DFT results

According to r²SCAN+rVV10, one H2 molecule in amorphous SiBCN with 8% H (modelled as Si28B24N54C8H10) (at one cell's lowest site, centred 2.53 Å from the nearest atom of the undisturbed glass, closest contact H to H 2.51 Å, at rest) (remark: the glass is a bond-switching model; for the intact gas, which may also react with the glass) has a molecular Bader charge of 0.00 e, a molecular bond length d of 0.748 Å, a largest single-atom displacement of the glass network of 0.02 Å and a glass strain energy of 0.00 eV.

According to r²SCAN+rVV10, one H2O molecule in SiO2 in the amorphous state (lowest-energy interstitial site of one cell, centre 2.75 Å from the nearest pristine host atom, shortest contact with the host H···O 1.89 Å, static configuration) (remark: a learned potential made the glass) has a molecular Bader charge of -0.01 e, a greatest distance between bonded atoms of the molecule of 0.970 Å, a largest single-atom displacement of the glass network of 0.14 Å and a glass strain energy of 0.10 eV.

According to r²SCAN+rVV10, one H2 molecule in porous OSG (SiCOH) network of composition Si27C18O45H54 with three Si atoms for every two methyl groups (transition-state geometry, bottleneck of one simulation cell, centered 2.56 Å from the nearest atom of the unperturbed host, shortest guest–host contact 2.64 Å (H···H)) (remark: the glass is a bond-switching model) has a molecular Bader charge of 0.00 e, a molecular bond length d of 0.745 Å, a largest single-atom displacement of the glass network of 0.19 Å and a glass strain energy of 0.00 eV.

At the r²SCAN+rVV10 level, one HF molecule in organosilicate glass (SiCOH) with CH3/Si = 1/3 (Si30C10O55H30 model) (lowest-energy interstitial site of one cell, centre 2.65 Å from the nearest pristine host atom, shortest contact with the host H···O 1.70 Å, static configuration) (remark: the glass is a bond-switching model) shows a molecular Bader charge of -0.04 e, a molecular bond length d of 0.952 Å, a largest single-atom displacement of the glass network of 0.23 Å and a glass strain energy of 0.05 eV.

At the r²SCAN+rVV10 level, one NO molecule in hydrogenated amorphous silicon carbonitride (SiCN:H) with 39% H (modelled as Si36N22C28H54) (at one cell's bottleneck, centred 2.06 Å from the nearest atom of the undisturbed glass, closest contact N to H 2.21 Å, at the transition state) (remark: the glass is a bond-switching model; the search can miss sites where the gas takes an electron or reacts; the barrier is only a lower bound for its path; the top is approximate, as no saddle converged) shows a molecular Bader charge of -0.08 e, a molecular spin population as a fraction of that of the isolated molecule of 0.97, a molecular bond length d of 1.170 Å, a largest single-atom displacement of the glass network of 0.72 Å and a glass strain energy of 0.11 eV.

At the r²SCAN+rVV10 level, one triplet O2 molecule in amorphous SiOCN (hydrogen content 11 at.%, cell composition Si40O40N18C10H14) (lowest-energy interstitial site of one cell, centre 2.8 Å from the nearest pristine host atom, shortest contact with the host O···H 2.66 Å, static configuration) (remark: the glass is a bond-switching model; the search can miss sites where the gas takes an electron or reacts) shows a molecular Bader charge of -0.02 e, a molecular spin population as a fraction of that of the isolated molecule of 0.99, a molecular bond length d of 1.226 Å, a largest single-atom displacement of the glass network of 0.01 Å and a glass strain energy of 0.00 eV.

According to r²SCAN+rVV10, one triplet O2 molecule in borophosphosilicate glass with three B and two P to 14 Si (modelled as Si28B6P4O75) (at one cell's bottleneck, in a ring of 5 Si, 1 B, 1 P and 7 O atoms, centred 2.21 Å from the nearest atom of the undisturbed glass, closest contact O to B 2.46 Å, at the transition state) (remark: the glass is a bond-switching model; the search can miss sites where the gas takes an electron or reacts) has a molecular Bader charge of -0.03 e, a molecular spin population as a fraction of that of the isolated molecule of 0.98, a molecular bond length d of 1.225 Å, a largest single-atom displacement of the glass network of 0.44 Å and a glass strain energy of 0.23 eV.

At the r²SCAN+rVV10 level, one NO molecule in amorphous organosilicate dielectric (SiCOH) with a CH2 bridge fraction of 0.25 (model composition Si32C16O48H32) (at one cell's bottleneck, in a ring of 10 Si, 3 C and 7 O atoms, centred 1.62 Å from the nearest atom of the undisturbed glass, closest contact O to H 2.10 Å, at the transition state) (remark: the glass is a bond-switching model; the search can miss sites where the gas takes an electron or reacts) shows a molecular Bader charge of -0.07 e, a molecular spin population as a fraction of that of the isolated molecule of 0.96, a molecular bond length d of 1.169 Å, a largest single-atom displacement of the glass network of 0.91 Å and a glass strain energy of 0.37 eV.